First-principles data

According to r2SCAN+D3(BJ), CdAl4SbAs3Se (space group Pm) (remark: doubtful: it includes the strain energy of another functional's geometry) has a formation energy per atom of -0.53 eV per atom.
According to r2SCAN+D3(BJ), Fr2Se3 (110) (space group Cmc2_1) (13.0 Å film) has an electron affinity (EA) of 2.47 eV.
At the r2SCAN level, TaRu2 (space group I4_1/amd) shows a lattice constant a of 3.851 angstrom, a c of 24.20 angstrom, a crystallographic density Dx of 14.18 g/cm³, an average nearest-neighbor distance of 2.686 angstrom and a shortest interatomic contact of 2.666 angstrom.
At the PBEsol level, a Ge dopant on an Al site (site 2 of 2) in Al2B4N5As (space group R3) (1 in 8) shows an energy of substitution of 4.48 eV.
According to r2SCAN, a Zn dopant on a Ni site in SrVNiAs2 (space group I-4m2) (1 in 5) has a mean density of states in a window of roughly ±0.4 eV centred on EF of 0.367 states/eV per atom, an electron spin polarization in an energy window around EF of 67.85 %, a net magnetic moment of the simulation cell (spin only) of 7.003 μ_B and a largest local magnetic moment (spin contribution) of 1.736 μ_B.
According to r2SCAN, neutral antisite Sn on the Pb sublattice (site 3 of 4) in Pb4Sn3S7 (space group Cm) (42-atom cell) has a mean radial displacement of the defect's first coordination shell (positive outward) of -0.050 angstrom and a displacement d_max of the most displaced host atom of 0.051 angstrom.
At the LDA level, HfTiCu3 (space group P4/nmm) (remark: doubtful: it includes the strain energy of another functional's geometry) shows a formation energy per atom of -0.11 eV per atom.
According to HSE06, a neutral vacancy on the O sublattice (site 1 of 5) in Y3VO7 (space group C222_1) (44-atom cell) has a mean radial displacement of the defect's first coordination shell (positive outward) of 0.144 angstrom and a displacement d_max of the most displaced host atom of 0.444 angstrom.
At the HSE12s level, LaAg2Zn2 (100) (space group I4/mmm) (6.4 Å film) shows a vacuum work function of 3.35 eV.
According to OFR2, a neutral Mo vacancy in Mo2Al (space group P-3m1) (27-atom cell, Al-rich) (remark: doubtful: it includes the strain energy of another functional's geometry) has an E_form of 2.01 eV.
At the r2SCAN level, an As dopant on an O site (site 3 of 3) in ZrSi2O6 (space group C2/c) (1 in 24) shows an energy of substitution of 7.06 eV.
According to r2SCAN, a neutral Ni vacancy in Mg2Ni3As (space group R-3m) (24-atom cell) has a mean density of states in a window of roughly ±0.4 eV centred on EF of 0.476 states/eV per atom.
According to BEEF-vdW, a Ni dopant on a Pt site (next to 8 Al and 2 Cu) in RhPt2CuAl8 (space group P422) (1 in 4) (remark: doubtful: it includes the strain energy of another functional's geometry) has an energy of substitution of 0.89 eV.
According to MACE-MPA-0+D3(BJ) (machine-learned potential), a Re dopant on a Ta site in KTO (KTaO3) (space group Pm-3m) (1 in 7) has an energy of substitution of 5.04 eV.
At the PBEsol+DMFT level, Lu substituting for V in AlB2-type VB2 (space group P6/mmm) (1 in 8) shows a maximum long-time d-shell magnetic moment in the paramagnetic phase of 0.167 μ_B and a maximum instantaneous local moment of a d shell of 1.771 μ_B.
According to r2SCAN+rVV10, a neutral vacancy on the Br sublattice (next to 3 Fe) in MnFeBr4 (space group R-3m) (24-atom cell) has an electron spin polarization in an energy window around EF of -100 %, a net magnetic moment of the simulation cell (spin only) of 35 μ_B and a largest local magnetic moment (spin contribution) of 4.593 μ_B.
According to r2SCAN, M-type gadolinium tantalate (110) (9.6 Å film) has a surface energy σ of 1.19 J/m2.
At the LDA level, Cl substituting for Ge in antifluorite Mg2Ge (space group Fm-3m) (1 in 16) shows a calculated highest occupied to lowest unoccupied eigenvalue gap of 0.000 eV.
According to PBEsol, Fe6GaGe (space group Fm-3m) has a mean density of states in a window of roughly ±0.4 eV centred on EF of 0.682 states/eV per atom, an electron spin polarization in an energy window around EF of -41.45 %, a polycrystalline shear modulus in the Voigt-Reuss-Hill approximation of 83.78 GPa, an aggregate Young's modulus Y (VRH) of 221.4 GPa, a highest Γ-point phonon frequency of the simulation cell of 320.6 1/cm and a largest local magnetic moment (spin contribution) of 2.233 μ_B.
According to r2SCAN, Mg6La2Ge3 (10-10) (space group P-62m) (14.2 Å film) has a mean density of states in a window of roughly ±0.2 eV centred on EF of 0.363 states/eV per atom.
At the r2SCAN level, AgNi2AsO6 (space group R3) shows a lattice constant a of 4.953 angstrom and a c of 14.50 angstrom.
At the PBEsol level, Cs2LiAgCl4 (space group P4mm) shows a mean atomic volume of 28.8 Å3/atom.
At the PET-MAD-S 1.6+D3(BJ) (machine-learned potential) level, FrAgSnCl2F4 (space group C2) shows a polycrystalline shear modulus in the Voigt-Reuss-Hill approximation of 4.79 GPa, an aggregate Young's modulus Y (VRH) of 13.44 GPa, a highest Γ-point phonon frequency of the simulation cell of 529.8 1/cm, an enthalpy of mixing ΔH_mix from the P312 end members FrAgSnF6 and FrAgSnCl6 of -17.29 meV per atom, a Poisson's ratio (Voigt–Reuss–Hill average) of 0.404 and an aggregate compressional wave velocity VP of 2.587 km/s.
At the HSE06 level, a neutral vacancy on the P sublattice (site 2 of 7) in In7AlP7As (space group Pm) (32-atom cell) (remark: doubtful) shows a net magnetic moment of the simulation cell (spin only) of 0.000 μ_B and a largest local magnetic moment (spin contribution) of 0.000 μ_B.
According to r2SCAN, the (100) surface of Hg2ZnTe3 (space group I-4m2) (4.5 Å film) has a surface energy σ of 0.16 J/m2.
According to MACE-MPA-0 (machine-learned potential), TaNbN2 (11-20) (space group P-6m2) (5.9 Å film) has a surface energy σ of 2.53 J/m2.
According to r2SCAN, TaPd3 (100) (space group Pmmn) (4.5 Å film) has a mean density of states in a window of roughly ±0.2 eV centred on EF of 0.683 states/eV per atom.
According to PBEsol, HfTiNi2SiGe (space group Cm) has a formation energy per atom of -0.80 eV per atom.
At the r2SCAN+SOC level, YRhAu2 (space group I4/mmm) shows a mean density of states in a window of roughly ±0.2 eV centred on EF of 0.293 states/eV per atom and an average Fermi velocity of 4.576 10⁵ m/s.
According to r2SCAN+rVV10, a Mn dopant on a Cr site in chromium oxide trifluoride (CrOF3) (space group P4_1) (1 in 8) has a calculated width of the largest electronic gap close to EF of 1.095 eV and a calculated highest occupied to lowest unoccupied eigenvalue gap of 1.095 eV.
At the PBEsol level, Sc4PtCu2Ga (space group R-3m) shows a lowest zone-center optical phonon frequency (negative if imaginary) of 63.05 1/cm.
According to r2SCAN, neutral antisite Rh on the Mg sublattice in MgTa4Rh5 (space group P4/mmm) (40-atom cell, from the pure elements) has an E_form of 1.59 eV.